First-principles data

formula & case & functional & remark & result \\
\hline
a free-standing (100) film of 6 cation layers cut from antipolar orthorhombic (Pbca) HfO2 & indexed on a 10.0 × 5.2 × 5.0 Å cell, at -1.5% biaxial strain, bare & r2SCAN+rVV10 & the same calculation in HSE06 missed its lab check; the k-mesh can miss a band edge & ionisation energy from the bulk band edge (face with the higher vacuum level) 8.19 eV; E_vac − E_VBM(bulk) on the side with the lower vacuum level 7.85 eV \\
unsupported (001) nanosheet of 6 cation layers taken from the θ polymorph of Al2O3 (C2/m) & indexed using lattice parameters 11.8, 2.9 and 5.6 Å, applied biaxial strain of +2%, nothing adsorbed & HSE06 on r2SCAN+rVV10 geometries & this method missed its lab check; the k-mesh can miss a band edge & ionisation energy from the bulk band edge (mean of both faces) 10.55 eV \\
slab model of the orthorhombic Pca21 Hf0.5Zr0.5O2 (101) surface (free-standing, 8 cation layers) & polar axis c, Hf and Zr in alternate planes, at -3% biaxial strain, with 1 × (OH⁻ added on the positive face and H⁺ added on the negative face) per 35 Å² cell & r2SCAN+rVV10 & the same calculation in HSE06 missed its lab check; sensitive to the arrangement of H; the k-mesh can miss a band edge & bulk-referenced ionization potential of the positively polarized surface 6.38 eV; ionization energy from the bulk VBM at the negative polar surface 6.38 eV \\
a free-standing (110) film of 2 cation layers cut from rutile (P42/mnm) GeO2 & bare & r2SCAN+rVV10 & the same calculation in HSE06 missed its lab check; the k-mesh can miss a band edge & ionisation energy from the bulk band edge (mean of both faces) 8.27 eV \\
wurtzite ZnO (0001) slab model (space group P63mc, 6 cation layers, no substrate) & (2×2) surface cell, NH2⁻ on the positive face and H⁺ on the negative face, 2 of each added per 36 Å² & r2SCAN+rVV10 & not checked against measurements; sensitive to the arrangement of H; the k-mesh can miss a band edge & ionization energy (IE) of the surface toward which the polarization points 4.62 eV; IP on the negative side of the polarization 4.82 eV; electron affinity (positive polarization face) 3.22 eV; P− surface electron affinity 3.42 eV; calculated electronic band gap (counting any surface states) 1.40 eV \\
free-standing (11-20) film of 8 cation layers cut from hexagonal (P-3m1) La2O3 & indices based on a 3.9 × 3.9 × 6.1 Å unit cell, bare surfaces & r2SCAN+rVV10 & the same calculation in HSE06 missed its lab check; the k-mesh can miss a band edge & ionisation energy from the bulk band edge (mean of both faces) 4.38 eV \\
isolated slab with 6 metal-atom layers built from bulk P42/nmc HfO2 in the (101) orientation & bare slab with 1 Be replacing surface-layer Hf and 1 oxygen vacancy per 45 Å² in-plane cell, indices in the 3.6 × 3.6 × 5.2 Å basis & one-shot HSE06 on r2SCAN+rVV10 orbitals and geometries & not checked against measurements; the doped film is only metastable; the k-mesh can miss a band edge & ionisation potential of the dopant-side surface 7.31 eV; ionization energy (IE) on the side opposite the dopants 7.23 eV; electron affinity χ on the dopant side 2.02 eV; depth of the conduction band minimum below the vacuum level of the far face 1.94 eV; calculated electronic band gap (counting any surface states) 5.29 eV \\
slab model of the orthorhombic Pca21 ZrO2 (011) surface (free-standing, 6 cation layers) & P_s along c, 1 × (F⁻ adsorbed on the + face, F replacing O on the − face) per cell of area 38 Å² & one-shot HSE06 on r2SCAN+rVV10 orbitals and geometries & not checked against measurements; the k-mesh can miss a band edge & ionization energy (IE) of the surface toward which the polarization points 8.91 eV; IP on the negative side of the polarization 7.05 eV; electron affinity (positive polarization face) 3.73 eV; P− surface electron affinity 1.87 eV; calculated electronic band gap (counting any surface states) 5.18 eV \\
6-cation-layer rutile (P42/mnm) TiO2(101) slab in vacuum & 2×1 surface unit cell, area 50 Å², NH3 adsorbed on both sides, 2 on each & one-shot HSE06 on r2SCAN+rVV10 orbitals and geometries & not checked against measurements; sensitive to the arrangement of H; the k-mesh can miss a band edge & ionisation potential averaged over the two faces 5.44 eV \\
a free-standing (101) film of 6 cation layers cut from tetragonal (P42/nmc) ZrO2 & indexed on a 3.6 × 3.6 × 5.2 Å cell, bare, doped with 1 Sr for Zr and 1 O vacancy per 45 Å² cell, dopants in the middle layers & one-shot HSE06 on r2SCAN+rVV10 orbitals and geometries & not checked against measurements; the doped film is only metastable; the k-mesh can miss a band edge & surface ionization potential on the side where the vacuum level lies higher 7.91 eV; ionization energy of the surface with the lower vacuum level 7.76 eV; electron affinity (EA) at the higher-vacuum-level face 2.34 eV; depth of the conduction band minimum below the lower of the two surface vacuum levels 2.19 eV; calculated electronic band gap (counting any surface states) 5.57 eV \\
freestanding (001)-oriented monoclinic HfO2 (P21/c) thin film with a thickness of 6 cation layers & 2×1 cell, bare, doped with 1 Si for Hf per 53 Å² cell, dopants in the outermost cation layer & one-shot HSE06 on r2SCAN+rVV10 orbitals and geometries & not checked against measurements; includes a lasting rearrangement of the host; the k-mesh can miss a band edge & ionisation potential of the dopant-side surface 8.51 eV; ionization energy (IE) on the side opposite the dopants 7.67 eV; electron affinity χ on the dopant side 3.63 eV; depth of the conduction band minimum below the vacuum level of the far face 2.78 eV; calculated electronic band gap (counting any surface states) 4.89 eV \\
a free-standing (10-10) film of 6 cation layers cut from wurtzite (P63mc) AlN & 2×1 cell, with 4 H2O taken up on each face per 31 Å² cell & r2SCAN+rVV10 & the same calculation in HSE06 missed its lab check; sensitive to the arrangement of H; the k-mesh can miss a band edge & ionisation energy from the bulk band edge (mean of both faces) 7.03 eV \\